According to HSE06-D3//r2SCAN+rVV10, H on the clean (001) surface of monoclinic ZrO₂ (surface coverage 0.93 /nm²) (remark: not checked against measurements; the surface is metastable, as it has a lower form) has a ΔE_ads (negative means binding) of -1.73 eV and an E_ads (vs. ½ H₂) of 0.53 eV.
According to HSE06-D3//r2SCAN+rVV10, CoCp(CO)2 adsorbed on Si(100)-(2×1), with one H on each dimer atom (non-dissociative adsorption, θ = 0.85 nm⁻²) (remark: not checked against measurements) has a ΔE_ads (negative means binding) of -0.50 eV.
According to r2SCAN+rVV10, tBuNH2 adsorbed on bare Ge(100), with buckled dimers (p(2×2)) (non-dissociative adsorption, θ = 0.78 nm⁻²) (remark: this method missed its lab check) has a ΔE_ads (negative means binding) of -1.55 eV.
According to ωB97M-V//r2SCAN+rVV10, SiMe3(NMe2) adsorbed on amorphous HfO2 with 6.7 F per nm² (non-dissociative adsorption, θ = 0.84 nm⁻²) (remark: not checked against measurements; one small patch, and a learned potential made the glass; the surface is metastable, as it has a lower form) has a ΔE_ads (negative means binding) of -1.67 eV.
At the rev-vdW-DF2//r2SCAN+rVV10 level, Br adsorption on bare α-Al₂O₃(0001) (surface coverage 0.73 /nm²) (remark: not checked against measurements) shows a ΔE_ads (negative means binding) of -1.48 eV and an E_ads (vs. ½ Br₂) of -0.24 eV.
According to rev-vdW-DF2, adsorbed HCOOH on Mo(110) with preadsorbed F at 7.1 atoms/nm² (cell cross-section 1.12 nm^2) (remark: this method missed its lab check on clean surfaces; the layer rearranges into a higher form than its reference, and a lower one may exist) has a binding energy to the surface (negative if bound) of -1.36 eV and an E_ads − E_ads(clean surface), positive if weaker of 0.33 eV.
At the rev-vdW-DF2 level, SiF₂I₂/C54-TiSi₂(111) (Si-terminated) (remark: this method missed its lab check) shows a binding energy to the surface (negative if bound) of -0.46 eV and an energy of formation from HF(g), SiH₄(g), HI(g) and H₂(g) of -4.22 eV.
According to r2SCAN+rVV10//rev-vdW-DF2, MoI₄ on Si-terminated hexagonal MoSi₂(101̄1) (remark: the same calculation in rev-vdW-DF2 missed its lab check; the surface itself rearranges) has a binding energy to the surface (negative if bound) of -3.66 eV and a formation energy relative to Mo(s), HI(g) and H₂(g) of -5.01 eV.
According to ωB97M-V//r2SCAN+rVV10, AlMe3 adsorbed on bare α-quartz SiO2(0001), closed by siloxane bridges (non-dissociative adsorption, θ = 0.70 nm⁻²) (remark: not checked against measurements; counts from the monomer, though the vapour can be largely dimers) has a ΔE_ads (negative means binding) of -0.61 eV.
According to RPBE//rev-vdW-DF2, surface-bound Si(CH₃)₃(OC(CH₃)(CHC(CH₃)(O))) on Ru(0001) (remark: the same calculation in rev-vdW-DF2 missed its lab check) has a binding energy to the surface (negative if bound) of 0.18 eV and an energy of formation from CH₄(g), H₂O(g), SiH₄(g) and H₂(g) of 7.26 eV.
According to RPBE//rev-vdW-DF2, adsorbed Ni(CO)₄ on NiAl(110) (mixed Al/Ni termination, CH₃ precoverage 5.3 nm⁻²) (cell cross-section 0.94 nm^2) (remark: the same calculation in rev-vdW-DF2 missed its lab check on clean surfaces; the layer rearranges into a lower form than its reference) has a binding energy to the surface (negative if bound) of 0.22 eV.
According to HSE06-D3//r2SCAN+rVV10, SiF₄ on clean anatase TiO₂(101) (non-dissociative adsorption, θ = 0.86 nm⁻²) (remark: not checked against measurements; at best metastable, as a reacted form is lower in r2SCAN+rVV10) has a ΔE_ads (negative means binding) of -0.69 eV.
At the RPBE//rev-vdW-DF2 level, CH2NH adsorbed on Si-terminated TaSi2(10-12) (remark: the same calculation in rev-vdW-DF2 missed its lab check; the surface itself rearranges) shows a binding energy to the surface (negative if bound) of -1.19 eV and a formation energy w.r.t. CH₄(g) + NH₃(g) + H₂(g) of 1.27 eV.
At the rev-vdW-DF2 level, adsorbed SiH₄ on Ir(111) with preadsorbed Si at 7.8 atoms/nm² (cell cross-section 1.03 nm^2) (remark: this method missed its lab check on clean surfaces) shows a binding energy to the surface (negative if bound) of -0.22 eV.
At the r2SCAN+rVV10 level, adsorbed CF₂ on the O-terminated TiN(111) surface, where O fully occupies the next N layer and every third O carries one H (non-dissociative adsorption, θ = 1.08 nm⁻²) (remark: not checked against measurements; an idealized termination; at best metastable, as a reacted form is lower in r2SCAN+rVV10) shows a ΔE_ads (negative means binding) of -0.83 eV.
At the r2SCAN+rVV10//rev-vdW-DF2 level, CH₃CHNCH₃* on Al/Rh-terminated RhAl(110) (remark: the same calculation in rev-vdW-DF2 missed its lab check) shows a binding energy to the surface (negative if bound) of -1.29 eV and a formation energy w.r.t. CH₄(g) + NH₃(g) + H₂(g) of 2.62 eV.
At the HSE06-D3//r2SCAN+rVV10 level, adsorbed C₂H₆ on β-Si₃N₄(0001) with surface densities of 6.0 nm⁻² NH₂ and 6.0 nm⁻² NH (non-dissociative adsorption, θ = 0.67 nm⁻²) (remark: not checked against measurements) shows a ΔE_ads (negative means binding) of -0.24 eV.
According to RPBE-D3//r2SCAN+rVV10, HCl adsorbed on AlN(0001), with OH on three in four of the top Al atoms and H2O on the rest (coverage 1.00 per nm², intact) (remark: not checked against measurements; the slab has an unscreened polarization field; the surface is metastable, as it has a lower form; at best metastable, as a reacted form is lower in r2SCAN+rVV10) has a ΔE_ads (negative means binding) of -0.19 eV.
According to ωB97M-V//r2SCAN+rVV10, SiMe3Cl adsorbed on Si0.5Ge0.5(100), with OH on each dimer's Si and H on its Ge, on alternate sides of the row (coverage 0.82 per nm², intact) (remark: not checked against measurements; one random arrangement of the alloy) has a ΔE_ads (negative means binding) of -0.56 eV.